Relaxed structures from a DFT study of B on C's site near the interface of SiO2 on the polar faces of 4H-SiC

They can include metastable forms and reference structures, such as a clean host or a free molecule. Learned potentials proposed many of the starting structures, and made any amorphous part.

A periodic cell (BC90H8O63Si120, charge -1), relaxed in r2SCAN:
282
Lattice="11.0972 0 0 -0.4268 11.089 0 -0.8096 0.6209 25.9901" pbc="T T T"
C 4.059 4.635 0.5
C 4.928 1.634 0.643
C 3.169 7.624 0.622
C 7.959 1.04 0.729
C 0.971 5.3 0.723
C 6.156 6.862 0.695
C 8.274 9.025 0.696
C 10.849 0.108 0.759
C 1.883 2.381 0.752
C 10.012 3.05 0.78
C 7.031 3.888 0.77
C 9.182 6.065 0.807
C 0.181 8.287 0.795
C 5.301 9.815 0.776
C 2.316 10.558 0.752
Si 3.623 2.898 1.232
Si 2.752 5.852 1.168
Si 6.594 2.174 1.343
Si 5.737 5.129 1.29
Si 7.852 7.319 1.348
Si 4.876 8.084 1.329
Si 1.893 8.816 1.339
Si 7.031 10.319 1.266
Si 1.457 0.66 1.375
Si 0.604 3.578 1.38
Si 8.735 4.316 1.386
Si -0.227 6.583 1.43
Si 9.981 9.497 1.374
Si 4.031 11.041 1.358
Si 9.631 1.363 1.49
C 2.748 5.842 3.118
C 6.592 2.15 3.227
C 3.617 2.898 3.156
C 5.726 5.111 3.187
C 7.874 7.318 3.227
C 4.876 8.071 3.21
C 1.903 8.804 3.224
C 7.032 10.311 3.184
C 4.032 11.035 3.234
C 1.466 0.668 3.252
C 9.6 1.387 3.322
C 0.617 3.608 3.254
C 8.733 4.355 3.255
C -0.224 6.571 3.281
C 9.998 9.519 3.252
Si 5.307 3.386 3.839
Si 2.338 4.125 3.819
Si 4.446 6.34 3.821
Si 1.495 7.071 3.848
Si 6.59 8.57 3.834
Si 6.169 0.428 3.858
Si 3.183 1.178 3.854
Si 0.208 1.895 3.917
Si 8.296 2.631 3.887
Si 10.443 4.843 3.889
Si 7.436 5.593 3.852
Si 9.58 7.803 3.886
Si 3.604 9.306 3.862
Si 0.617 10.025 3.877
Si 8.725 10.75 3.895
C 6.168 0.417 5.746
C 5.311 3.381 5.736
C 2.34 4.126 5.726
C 7.44 5.596 5.739
C 4.451 6.342 5.72
C 1.491 7.073 5.739
C 6.588 8.565 5.729
C 3.182 1.173 5.752
C 0.198 1.898 5.786
C 8.296 2.632 5.762
C 10.441 4.85 5.763
C 9.583 7.807 5.764
C 3.606 9.303 5.752
C 0.62 10.03 5.767
C 8.723 10.755 5.771
Si 1.479 0.67 6.403
Si 9.577 1.396 6.388
Si 6.584 2.138 6.377
Si 3.61 2.894 6.386
Si 0.638 3.629 6.382
Si 8.726 4.361 6.373
Si 5.727 5.111 6.361
Si 2.76 5.845 6.383
Si -0.218 6.579 6.373
Si 7.863 7.328 6.364
Si 4.882 8.066 6.371
Si 1.906 8.798 6.39
Si 10.009 9.533 6.4
Si 7.014 10.278 6.395
Si 4.035 11.026 6.393
C 8.729 4.36 8.244
C 5.725 5.114 8.239
C -0.214 6.584 8.244
C 7.86 7.335 8.234
C 1.476 0.675 8.284
C 9.575 1.394 8.255
C 6.581 2.13 8.251
C 3.61 2.89 8.277
C 0.642 3.631 8.256
C 2.757 5.845 8.276
C 4.884 8.064 8.258
C 1.905 8.798 8.271
C 10.011 9.538 8.278
C 7.015 10.282 8.277
C 4.032 11.023 8.28
Si 6.99 3.86 8.841
Si 9.161 6.117 8.831
Si 7.87 0.919 8.919
Si 4.88 1.658 8.942
Si 1.908 2.403 8.93
Si 10.037 3.109 8.855
Si 4.031 4.612 8.922
Si 1.051 5.349 8.916
Si 6.162 6.834 8.895
Si 3.187 7.571 8.922
Si 0.198 8.304 8.907
Si 8.296 9.05 8.908
Si 5.309 9.784 8.925
Si 2.325 10.525 8.92
Si -0.665 11.27 8.915
C 10.047 3.098 10.712
C 6.984 3.852 10.687
C 9.161 6.123 10.675
C 7.873 0.924 10.822
C 4.878 1.664 10.847
C 1.904 2.414 10.831
C 4.035 4.617 10.823
C 1.048 5.346 10.822
C 6.165 6.831 10.787
C 3.191 7.573 10.823
C 0.192 8.297 10.791
C 8.299 9.048 10.797
C 5.315 9.779 10.808
C 2.312 10.526 10.789
C -0.672 11.279 10.801
Si 8.729 4.359 11.109
Si 1.472 0.678 11.428
Si 5.769 5.095 11.398
Si -0.26 6.566 11.407
Si 7.88 7.304 11.397
Si 1.896 8.807 11.436
Si 10.016 9.546 11.408
Si 9.578 1.427 11.459
Si 6.597 2.164 11.459
Si 3.601 2.904 11.509
Si 0.601 3.623 11.466
Si 2.762 5.851 11.464
Si 4.9 8.067 11.48
Si 7.015 10.279 11.45
Si 4.018 11.002 11.495
C 8.74 4.35 12.831
C 1.445 0.7 13.283
C 5.815 5.074 13.279
C -0.292 6.533 13.307
C 7.902 7.275 13.293
C 1.859 8.777 13.306
C 10.03 9.561 13.277
C 7.053 10.274 13.331
C 9.567 1.46 13.429
C 6.637 2.194 13.384
C 0.555 3.631 13.42
C 2.773 5.868 13.366
C 4.923 8.024 13.416
C 3.566 2.961 13.461
B 4.014 10.979 13.451
Si 7.633 5.443 13.805
Si 8.348 2.889 13.88
Si 10.19 4.8 13.86
Si 4.552 6.288 13.931
Si 1.41 7.074 13.908
Si 9.597 7.82 13.856
Si 0.635 10.056 13.897
Si 8.738 10.775 13.933
Si 6.196 0.437 13.985
Si 3.146 1.188 13.998
Si 0.197 1.877 14
Si 5.343 3.403 13.96
Si 2.242 4.207 14.042
Si 6.656 8.534 13.967
Si 3.548 9.194 14.068
C 8.716 4.413 15.154
H 1.252 7.118 15.359
O 9.537 7.947 15.492
O 0.703 10.233 15.547
O 6.224 0.462 15.62
O 2.884 1.179 15.646
O 5.51 3.604 15.6
O 4.766 6.136 15.569
O 6.987 8.57 15.609
O 8.752 10.523 15.572
O 0.346 1.649 15.672
O 1.987 4.479 15.668
O 3.289 8.834 15.681
Si 8.486 9.015 16.134
Si 1.501 0.583 16.237
H 8.694 4.453 16.24
Si 5.173 4.885 16.525
H 10.359 1.702 17.088
Si 2.391 5.096 17.114
Si 3.055 8.206 17.149
Si 6.244 0.762 17.173
O 2.42 6.709 17.177
O 7.432 1.832 17.401
O 3.874 4.531 17.427
O 4.88 1.455 17.747
O 6.268 5.258 17.657
O 8.751 8.968 17.708
O 4.522 8.17 17.829
O 1.2 11.505 17.843
O 6.067 10.418 17.917
O 10.013 1.526 17.977
O 2.07 9.087 18.096
O 1.487 4.524 18.334
Si 8.621 2.174 18.424
O 8.766 3.795 18.548
O 8.962 6.504 18.735
Si 5.566 9.064 18.658
Si 8.386 8.008 18.947
Si 1.471 10.327 18.944
Si 4.558 2.205 19.149
O 6.775 8.064 19.056
O 2.992 2.574 19.322
Si 5.88 5.031 19.252
O 5.48 3.479 19.439
Si 8.71 5.096 19.508
Si 1.876 3.677 19.668
H 4.834 5.932 19.725
O 0.06 10.031 19.673
O 8.178 1.481 19.821
O 4.852 9.53 20.022
O 7.225 5.231 20.139
O 0.518 2.99 20.233
O 2.506 10.673 20.172
O 4.99 1.147 20.289
O 9.026 8.626 20.287
O 9.799 4.888 20.682
Si 4.057 10.759 20.678
Si 10.085 9.712 20.832
O 2.427 4.65 20.881
Si 8.676 1.185 21.316
Si -0.519 3.616 21.323
O 9.264 11.008 21.352
O 9.519 2.497 21.776
O 1.054 6.71 21.751
O -0.239 9.032 22.087
O 7.351 0.941 22.238
Si 1.655 5.259 22.175
O 4.507 10.681 22.238
O 0.415 4.236 22.519
Si 0.193 7.642 22.757
Si 5.616 11.528 23.077
O 9.965 6.797 23.201
O 2.541 5.532 23.504
O 5.221 1.577 23.846
O 1.14 7.917 24.049
O 8.834 4.46 24.096
O 4.093 3.702 24.219
O 9.775 2.035 24.326
O 5.085 5.987 24.311
O 3.935 8.177 24.266
O 6.677 8.246 24.275
O 2.387 10.114 24.332
O 8.703 10.38 24.331
O 6.152 10.649 24.312
O -0.002 11.231 24.331
O 2.618 1.58 24.363
Si 9.592 5.877 24.469
Si 3.678 5.181 24.606
Si 4.067 2.208 24.754
Si 5.322 7.512 24.819
Si 2.441 8.559 24.765
Si 7.312 9.671 24.836
Si 1.498 11.316 24.902
Si 9.633 11.624 24.889
Si 8.801 3.123 25.045
O 7.448 2.14 25.32
O -0.092 5.665 25.281
O 8.547 6.763 25.348
H 0.992 3.014 25.647
H 6.254 4.497 25.666
H -0.649 8.861 25.69
H 4.458 10.446 25.674

A periodic cell (BC90H8O63Si120, net moment 1 μB), relaxed in r2SCAN:
282
Lattice="11.0972 0 0 -0.4268 11.089 0 -0.8096 0.6209 25.9901" pbc="T T T"
C 4.062 4.635 0.495
C 4.93 1.635 0.638
C 3.171 7.624 0.618
C 7.961 1.039 0.724
C 1.886 2.381 0.748
C 0.972 5.3 0.717
C 6.159 6.862 0.69
C 8.277 9.025 0.693
C 2.317 10.558 0.746
C 10.851 0.109 0.754
C 10.014 3.05 0.774
C 7.033 3.888 0.765
C 9.184 6.065 0.804
C 0.184 8.287 0.791
C 5.303 9.815 0.772
Si 3.625 2.898 1.224
Si 2.754 5.852 1.16
Si 6.596 2.174 1.336
Si 5.739 5.129 1.283
Si 7.854 7.319 1.342
Si 4.878 8.084 1.322
Si 1.896 8.817 1.331
Si 7.033 10.32 1.258
Si 1.459 0.66 1.367
Si 0.606 3.578 1.372
Si 8.738 4.316 1.379
Si -0.225 6.584 1.424
Si 9.984 9.497 1.367
Si 4.033 11.042 1.351
Si 9.633 1.363 1.483
C 2.751 5.842 3.114
C 1.469 0.668 3.248
C 6.595 2.151 3.223
C 3.62 2.898 3.152
C 5.729 5.111 3.183
C 7.877 7.318 3.224
C 4.879 8.071 3.205
C 1.905 8.804 3.22
C 10.001 9.52 3.248
C 7.035 10.311 3.179
C 4.035 11.035 3.229
C 9.603 1.387 3.318
C 0.619 3.608 3.251
C 8.736 4.355 3.252
C -0.221 6.571 3.277
Si 6.172 0.428 3.848
Si 3.185 1.178 3.845
Si 5.31 3.386 3.831
Si 2.341 4.126 3.81
Si 7.439 5.593 3.845
Si 4.449 6.34 3.812
Si 1.497 7.071 3.84
Si 6.592 8.57 3.825
Si 0.211 1.895 3.909
Si 8.3 2.632 3.878
Si 10.446 4.843 3.881
Si 9.583 7.803 3.879
Si 3.607 9.306 3.853
Si 0.62 10.026 3.869
Si 8.728 10.75 3.886
C 6.171 0.418 5.741
C 3.185 1.174 5.748
C 5.314 3.381 5.732
C 2.343 4.126 5.723
C 7.443 5.596 5.737
C 4.454 6.342 5.716
C 1.494 7.073 5.736
C 6.591 8.566 5.725
C 3.608 9.304 5.747
C 0.202 1.899 5.783
C 8.299 2.632 5.759
C 10.444 4.85 5.761
C 9.586 7.808 5.762
C 0.623 10.03 5.764
C 8.727 10.756 5.767
Si 1.483 0.67 6.393
Si 9.581 1.396 6.378
Si 6.588 2.139 6.366
Si 3.613 2.894 6.375
Si 0.641 3.629 6.373
Si 8.729 4.362 6.365
Si 5.73 5.111 6.352
Si 2.763 5.844 6.373
Si -0.215 6.579 6.364
Si 7.865 7.329 6.355
Si 4.885 8.065 6.359
Si 1.909 8.797 6.378
Si 10.012 9.533 6.391
Si 7.018 10.279 6.383
Si 4.038 11.027 6.379
C 6.586 2.132 8.248
C 8.733 4.362 8.243
C 5.728 5.114 8.237
C -0.212 6.585 8.242
C 7.863 7.337 8.232
C 1.48 0.675 8.281
C 9.58 1.395 8.253
C 3.614 2.891 8.274
C 0.646 3.631 8.254
C 2.76 5.844 8.274
C 4.886 8.062 8.252
C 1.907 8.796 8.267
C 10.014 9.54 8.277
C 7.019 10.284 8.273
C 4.036 11.023 8.275
Si 10.041 3.111 8.847
Si 6.994 3.862 8.833
Si 9.163 6.119 8.824
Si 7.875 0.921 8.907
Si 4.886 1.659 8.925
Si 1.913 2.404 8.919
Si 4.035 4.612 8.913
Si 1.054 5.35 8.908
Si 6.164 6.835 8.884
Si 3.189 7.569 8.911
Si 0.199 8.304 8.898
Si 8.299 9.051 8.899
Si 5.314 9.781 8.903
Si 2.329 10.522 8.902
Si -0.659 11.271 8.906
C 10.052 3.101 10.711
C 6.988 3.856 10.685
C 9.16 6.127 10.673
C 7.879 0.928 10.821
C 4.886 1.663 10.843
C 1.912 2.414 10.831
C 4.039 4.615 10.823
C 1.05 5.347 10.821
C 6.166 6.835 10.784
C 3.191 7.571 10.821
C 0.191 8.299 10.79
C 8.298 9.053 10.798
C 5.321 9.773 10.795
C 2.316 10.52 10.782
C -0.661 11.282 10.804
Si 8.733 4.363 11.104
Si 1.487 0.679 11.415
Si 9.588 1.431 11.45
Si 6.606 2.171 11.443
Si 5.773 5.099 11.391
Si -0.261 6.566 11.4
Si 7.879 7.308 11.391
Si 1.893 8.8 11.426
Si 10.016 9.55 11.401
Si 7.014 10.286 11.435
Si 4.029 10.994 11.444
Si 3.609 2.903 11.497
Si 0.606 3.625 11.457
Si 2.763 5.848 11.457
Si 4.898 8.064 11.469
C 8.745 4.355 12.829
C 1.492 0.683 13.283
C 5.822 5.089 13.276
C -0.297 6.534 13.305
C 7.897 7.285 13.291
C 1.843 8.764 13.303
C 10.017 9.568 13.276
C 7.015 10.285 13.329
C 9.585 1.459 13.431
C 6.646 2.213 13.383
C 0.565 3.63 13.417
C 2.776 5.864 13.365
C 4.915 8.03 13.415
B 4.01 10.934 13.416
C 3.59 2.959 13.468
Si 7.639 5.452 13.806
Si 8.367 2.905 13.888
Si 10.194 4.804 13.86
Si 4.548 6.289 13.937
Si 1.399 7.06 13.911
Si 9.591 7.824 13.859
Si 0.628 10.049 13.905
Si 8.731 10.788 13.942
Si 6.212 0.504 14.007
Si 3.162 1.228 14.044
Si 0.219 1.885 14.01
Si 5.36 3.433 13.971
Si 6.644 8.534 13.976
Si 2.242 4.212 14.052
Si 3.513 9.157 14.083
C 8.724 4.421 15.157
H 1.249 7.109 15.362
O 9.531 7.957 15.492
O 6.155 0.475 15.622
O 5.522 3.619 15.606
O 4.767 6.141 15.571
O 6.978 8.576 15.61
O 0.7 10.232 15.55
O 8.733 10.527 15.574
O 2.906 1.155 15.668
O 0.379 1.654 15.673
O 1.984 4.472 15.671
O 3.271 8.829 15.69
Si 8.477 9.016 16.145
H 8.704 4.458 16.244
Si 1.504 0.571 16.26
Si 5.173 4.896 16.541
H 10.375 1.755 17.106
Si 2.383 5.089 17.125
Si 6.234 0.761 17.192
O 2.409 6.702 17.174
Si 3.045 8.197 17.167
O 7.444 1.809 17.378
O 3.869 4.528 17.425
O 6.261 5.27 17.673
O 8.745 8.969 17.713
O 4.881 1.462 17.764
O 4.516 8.162 17.828
O 6.058 10.404 17.896
O 1.206 11.498 17.856
O 10.016 1.537 17.978
O 2.061 9.083 18.105
O 1.478 4.512 18.335
Si 8.616 2.172 18.424
O 8.743 3.794 18.539
O 8.956 6.501 18.727
Si 5.56 9.057 18.66
Si 8.382 8.004 18.956
Si 1.465 10.318 18.967
O 6.769 8.06 19.052
Si 4.553 2.209 19.172
O 2.987 2.573 19.324
Si 5.879 5.036 19.273
O 5.478 3.483 19.447
Si 8.708 5.094 19.507
Si 1.868 3.672 19.68
H 4.829 5.934 19.743
O 0.048 10.028 19.673
O 8.168 1.47 19.811
O 4.844 9.536 20.014
O 7.227 5.235 20.149
O 0.514 2.978 20.238
O 2.5 10.665 20.188
O 4.981 1.146 20.304
O 9.019 8.621 20.293
O 9.805 4.883 20.668
Si 4.053 10.755 20.692
Si 10.077 9.71 20.841
O 2.421 4.65 20.881
Si 8.666 1.183 21.313
Si -0.524 3.613 21.326
O 9.257 11.009 21.349
O 1.05 6.71 21.749
O 9.504 2.5 21.766
O -0.241 9.034 22.089
O 7.343 0.937 22.231
Si 1.65 5.261 22.178
O 4.511 10.666 22.245
O 0.41 4.235 22.519
Si 0.191 7.642 22.759
Si 5.616 11.524 23.082
O 9.963 6.797 23.197
O 2.538 5.533 23.503
O 5.218 1.576 23.84
O 1.14 7.917 24.048
O 8.833 4.46 24.091
O 4.094 3.703 24.212
O 9.774 2.034 24.317
O 5.087 5.987 24.305
O 3.937 8.178 24.261
O 6.679 8.247 24.268
O 2.389 10.114 24.325
O 8.706 10.378 24.325
O 6.156 10.652 24.317
O -0.001 11.231 24.324
O 2.616 1.583 24.358
Si 9.59 5.877 24.465
Si 3.68 5.182 24.601
Si 4.066 2.209 24.747
Si 5.324 7.512 24.812
Si 2.443 8.559 24.76
Si 7.317 9.669 24.832
Si 1.498 11.316 24.895
Si 9.634 11.624 24.881
Si 8.8 3.123 25.038
O 7.449 2.14 25.315
O -0.093 5.664 25.277
O 8.548 6.764 25.345
H 0.994 3.014 25.642
H 6.257 4.498 25.661
H -0.646 8.861 25.686
H 4.46 10.446 25.67

A periodic cell (BC90H8O63Si120, charge +1), relaxed in r2SCAN:
282
Lattice="11.0972 0 0 -0.4268 11.089 0 -0.8096 0.6209 25.9901" pbc="T T T"
C 4.061 4.635 0.493
C 4.928 1.635 0.636
C 3.172 7.624 0.615
C 7.961 1.039 0.72
C 1.885 2.382 0.745
C 0.971 5.299 0.712
C 6.159 6.863 0.687
C 8.278 9.024 0.691
C 2.317 10.559 0.743
C 10.851 0.109 0.751
C 10.012 3.049 0.772
C 7.032 3.888 0.763
C 9.184 6.064 0.8
C 0.184 8.287 0.788
C 5.302 9.815 0.77
Si 3.624 2.9 1.219
Si 2.754 5.854 1.153
Si 6.594 2.174 1.33
Si 5.738 5.13 1.278
Si 7.853 7.321 1.338
Si 4.877 8.085 1.317
Si 1.896 8.818 1.326
Si 7.032 10.32 1.252
Si 4.032 11.043 1.345
Si 1.459 0.66 1.362
Si 0.603 3.578 1.367
Si 8.736 4.315 1.375
Si -0.225 6.585 1.42
Si 9.983 9.498 1.362
Si 9.633 1.363 1.479
C 2.75 5.842 3.112
C 1.469 0.668 3.246
C 6.595 2.15 3.22
C 3.619 2.898 3.15
C 0.619 3.608 3.249
C 8.736 4.355 3.25
C 5.729 5.11 3.182
C 7.877 7.317 3.223
C 4.879 8.07 3.203
C 1.905 8.804 3.217
C 10.001 9.519 3.246
C 7.035 10.31 3.177
C 4.035 11.035 3.227
C 9.602 1.387 3.316
C -0.221 6.57 3.275
Si 6.171 0.429 3.843
Si 3.184 1.179 3.839
Si 5.31 3.387 3.825
Si 2.34 4.126 3.805
Si 7.438 5.593 3.84
Si 4.448 6.34 3.806
Si 1.497 7.071 3.835
Si 6.591 8.571 3.819
Si 3.606 9.306 3.847
Si 0.21 1.895 3.904
Si 8.299 2.632 3.873
Si 10.445 4.843 3.876
Si 9.582 7.804 3.874
Si 0.619 10.026 3.863
Si 8.726 10.751 3.881
C 6.171 0.417 5.739
C 3.185 1.173 5.745
C 5.314 3.381 5.73
C 2.343 4.125 5.722
C 7.443 5.595 5.736
C 4.454 6.341 5.714
C 1.494 7.072 5.734
C 6.591 8.565 5.723
C 3.608 9.303 5.745
C 0.202 1.898 5.782
C 8.3 2.632 5.758
C 10.444 4.849 5.76
C 9.586 7.808 5.761
C 0.623 10.03 5.762
C 8.727 10.756 5.766
Si 5.73 5.11 6.347
Si 7.865 7.328 6.349
Si 1.483 0.669 6.387
Si 9.582 1.396 6.373
Si 6.589 2.138 6.361
Si 3.613 2.893 6.37
Si 0.641 3.629 6.369
Si 8.729 4.361 6.36
Si 2.763 5.843 6.368
Si -0.215 6.578 6.359
Si 4.884 8.065 6.352
Si 1.909 8.795 6.372
Si 10.013 9.533 6.385
Si 7.018 10.279 6.377
Si 4.038 11.026 6.372
C 6.586 2.131 8.247
C 8.733 4.361 8.243
C 5.728 5.114 8.236
C -0.212 6.583 8.241
C 7.862 7.336 8.231
C 4.885 8.062 8.25
C 1.48 0.675 8.28
C 9.58 1.395 8.253
C 3.614 2.89 8.273
C 0.646 3.63 8.255
C 2.759 5.843 8.273
C 1.906 8.795 8.265
C 10.013 9.54 8.276
C 7.019 10.284 8.271
C 4.036 11.023 8.273
Si 10.041 3.111 8.845
Si 6.995 3.862 8.829
Si 9.163 6.119 8.82
Si 7.877 0.921 8.903
Si 4.888 1.658 8.92
Si 1.914 2.403 8.916
Si 4.036 4.611 8.909
Si 1.054 5.349 8.904
Si 6.164 6.834 8.879
Si 3.189 7.567 8.906
Si 0.199 8.302 8.893
Si 8.298 9.05 8.894
Si 5.314 9.779 8.896
Si 2.329 10.518 8.895
Si -0.658 11.269 8.902
C 10.052 3.102 10.713
C 6.987 3.858 10.685
C 9.158 6.129 10.672
C 7.881 0.929 10.821
C 4.887 1.664 10.841
C 1.913 2.414 10.831
C 4.039 4.615 10.824
C 1.049 5.347 10.821
C 6.164 6.836 10.782
C 3.188 7.57 10.821
C 0.188 8.298 10.789
C 8.296 9.054 10.796
C 5.322 9.772 10.791
C 2.314 10.517 10.777
C -0.661 11.282 10.804
Si 8.73 4.367 11.103
Si 1.488 0.68 11.41
Si 6.608 2.173 11.443
Si 5.77 5.102 11.39
Si -0.264 6.567 11.399
Si 7.876 7.311 11.39
Si 1.889 8.799 11.425
Si 10.014 9.551 11.4
Si 7.012 10.291 11.434
Si 4.023 10.999 11.438
Si 9.589 1.433 11.45
Si 3.61 2.903 11.494
Si 0.606 3.626 11.457
Si 2.761 5.847 11.457
Si 4.893 8.067 11.468
C 8.751 4.352 12.829
C 1.502 0.672 13.28
C 5.826 5.093 13.275
C -0.299 6.531 13.306
C 7.896 7.284 13.29
C 1.838 8.756 13.303
C 10.013 9.564 13.274
C 7.014 10.282 13.326
C 9.591 1.455 13.432
C 6.656 2.216 13.386
C 0.571 3.626 13.417
C 2.779 5.858 13.367
C 4.917 8.035 13.413
B 4.033 10.917 13.405
C 3.601 2.949 13.468
Si 7.64 5.454 13.812
Si 8.372 2.911 13.898
Si 10.194 4.806 13.866
Si 4.544 6.29 13.948
Si 1.393 7.054 13.92
Si 9.587 7.823 13.865
Si 0.62 10.045 13.913
Si 6.21 0.519 14.024
Si 0.223 1.888 14.022
Si 5.365 3.439 13.982
Si 6.643 8.537 13.984
Si 8.73 10.792 13.952
Si 3.157 1.227 14.053
Si 2.238 4.211 14.066
Si 3.494 9.157 14.098
C 8.724 4.426 15.162
H 1.245 7.104 15.37
O 9.528 7.958 15.494
O 6.157 0.478 15.632
O 5.528 3.627 15.611
O 4.772 6.144 15.574
O 6.978 8.577 15.612
O 0.694 10.23 15.553
O 8.732 10.526 15.577
O 2.913 1.135 15.67
O 0.394 1.657 15.675
O 1.979 4.471 15.677
O 3.26 8.827 15.695
H 8.705 4.463 16.248
Si 8.476 9.016 16.157
Si 1.505 0.563 16.275
Si 5.176 4.902 16.555
H 10.392 1.794 17.134
Si 2.379 5.088 17.138
Si 6.24 0.762 17.208
O 2.407 6.702 17.172
Si 3.042 8.196 17.183
O 7.454 1.808 17.377
O 3.866 4.527 17.423
O 6.261 5.277 17.682
O 8.744 8.969 17.721
O 4.886 1.463 17.77
O 4.519 8.164 17.825
O 6.064 10.4 17.899
O 1.208 11.496 17.864
O 10.021 1.539 17.989
O 2.058 9.084 18.111
O 1.474 4.509 18.341
Si 8.619 2.176 18.433
O 8.745 3.798 18.536
O 8.957 6.502 18.729
Si 5.561 9.056 18.668
Si 8.381 8.002 18.966
Si 1.462 10.316 18.983
O 6.768 8.057 19.055
Si 4.555 2.209 19.18
O 2.989 2.575 19.322
Si 5.884 5.037 19.287
O 5.482 3.483 19.447
Si 8.714 5.095 19.511
Si 1.869 3.669 19.689
O 0.041 10.027 19.675
O 8.163 1.472 19.814
H 4.831 5.934 19.754
O 4.838 9.536 20.014
O 0.516 2.972 20.245
O 7.234 5.234 20.156
O 2.497 10.664 20.199
O 4.979 1.144 20.31
O 9.015 8.622 20.301
O 9.815 4.883 20.666
Si 4.051 10.754 20.701
Si 10.073 9.712 20.849
O 2.422 4.651 20.883
Si 8.664 1.185 21.318
Si -0.521 3.612 21.331
O 9.256 11.013 21.352
O 1.05 6.712 21.748
O 9.5 2.504 21.768
O -0.24 9.037 22.093
O 7.341 0.938 22.235
Si 1.649 5.263 22.179
O 4.512 10.661 22.25
O 0.411 4.236 22.523
Si 0.191 7.643 22.758
Si 5.616 11.523 23.085
O 9.961 6.799 23.194
O 2.538 5.537 23.504
O 5.218 1.574 23.843
O 1.138 7.916 24.049
O 8.83 4.461 24.09
O 4.093 3.703 24.21
O 9.773 2.033 24.315
O 5.09 5.986 24.305
O 3.938 8.178 24.258
O 6.683 8.245 24.266
O 2.391 10.115 24.323
O 8.707 10.376 24.323
O 6.155 10.652 24.322
O -0.002 11.229 24.321
O 2.613 1.585 24.356
Si 9.588 5.877 24.459
Si 3.682 5.183 24.596
Si 4.064 2.21 24.743
Si 5.325 7.512 24.806
Si 2.444 8.559 24.754
Si 7.318 9.667 24.828
Si 1.498 11.316 24.888
Si 9.634 11.623 24.875
Si 8.799 3.122 25.033
O 7.448 2.139 25.314
O -0.095 5.666 25.276
O 8.55 6.766 25.345
H 0.994 3.014 25.639
H 6.256 4.498 25.658
H -0.646 8.861 25.683
H 4.459 10.446 25.667
